formula  system  functional  remark  ΔEB(O 1s) with respect to the pristine-film O average [eV]
a-InGaZnO₄ at a low density of 5.24 g/cm³  O atom (neighbours Ga at 1.84 Å (which has 4 O), Zn at 1.91 Å (4 O), Zn at 1.97 Å (5 O), In at 2.63 Å (4 O); H at 2.05 Å; 2.05 Å from the defect) at an O vacancy holding one H (charge -1; as H on metal; the missing O was bonded to 1 In, 2 Ga and 1 Zn; nearest metals Zn at 1.6 Å, In at 2.0 Å, Ga at 2.3 Å, In at 3.2 Å and Ga at 3.4 Å)  LAK ΔSCF on r2SCAN geometries  not checked against measurements; a learned potential made the glass; it may ionize in a larger cell; metals trap two of the electrons, and in HSE06 such forms are almost never as stable as charge +1; without the cell's charged background, about 0.2 eV higher per unit of positive charge  -0.52